Simulation summary

PET-OMat-S (machine-learned potential) predicts that the Pb_In defect (10-fold site) in orthorhombic In₂La₃Ba (Pmc2₁) (1 out of 8) has a ΔE_sub of -0.33 eV. PBEsol predicts that the (100) face of orthorhombic Al₅P₂AsSb₂ (Imm2) (6.1 Å thick film) has a surface energy σ of 0.79 J m⁻². rev-vdW-DF2 gives the (100) face of orthorhombic Pt₂Mo (Immm) (5.5 Å thick film) (remark: doubtful: it includes the strain energy of another functional's geometry) a surface energy σ of 2.50 J m⁻². HSE06 predicts that the Bᵢ⁰ defect in trigonal Al₂WTa₅C₄ (P-3m1) (supercell of 48 atoms) has a N(E) within ~0.4 eV of E_F of 0.263 states/eV per atom. r²SCAN gives the Ge_As defect in hexagonal Al₂InP₂As (P6₃mc) (1 out of 8) (remark: doubtful: the moment doesn't fit the electron count, so bands are partly filled on this k-mesh) a cell spin magnetic moment of 0.556 Bohr magnetons and a maximum spin magnetic moment on a single atom of 0.122 Bohr magnetons. rVV10+SOC predicts that tetragonal VNbB (I4/mmm) (remark: without LO-TO splitting) has a top zone-centre optical mode of 536 cm-1. PET-OMat-S (machine-learned potential) gives the V_Al⁰ defect (site 2 of 2) in rhombohedral Al₃Pd₄Ti (R-3m) (32-atom simulation cell, with respect to the elemental phases) an E_f of 1.92 eV. PBEsol gives the (110) face of tetragonal Ni₅Ti₃ (P4/mmm) (6.5 Å thick film) a N(E) within ~0.2 eV of E_F of 0.815 states/eV per atom. r²SCAN+D3(BJ)-ATM predicts that the (010) face of orthorhombic AgHfSc (Pnma) (9.5 Å thick film) has a surface energy σ of 1.80 J m⁻². r²SCAN gives the V_Ti⁰ defect in tetragonal TiZr₂Ge₂ (P4/mbm) (supercell of 30 atoms) an average outward displacement of the defect's nearest neighbors of 0.029 Å and a max. displacement of host atoms of 0.256 Å. EV93 predicts that the (11-20) face of hexagonal AgSrP (P6₃/mmc) (8.7 Å thick film) has a theoretical lowest direct bandgap of 0.460 eV. SevenNet-l3i5 (machine-learned potential) predicts that the (001) surface of scheelite-type KTcO4 (I41/a) (12.6 Å film) has a surface energy σ of 0.15 J m⁻². vdW-DF-cx predicts that the Si_Al defect in monoclinic AlMnCa₂O₅ (Cm) (1 out of 4) has a N(E) within ~0.4 eV of E_F of 0.069 states/eV per atom, a DOS spin polarization near E_F of 10.35 %, a cell spin magnetic moment of 16.86 Bohr magnetons and a maximum spin magnetic moment on a single atom of 3.673 Bohr magnetons. mBEEF predicts that the Sn_In defect (next to 1 As and 5 Sb) in monoclinic In₇As₃Sb₄ (C2/m) (1 out of 21) (remark: doubtful: it includes the strain energy of another functional's geometry) has a ΔE_sub of 0.05 eV. BEEF-vdW gives the (11-20) face of rhombohedral Ca₂NH (R-3m) (7.1 Å thick film) an IP of 3.18 eV. LDA predicts that monoclinic ordered Al₂Se₂.₅S₀.₅ (Cm) has a cell volume per atom of 21.6 Å³ per atom.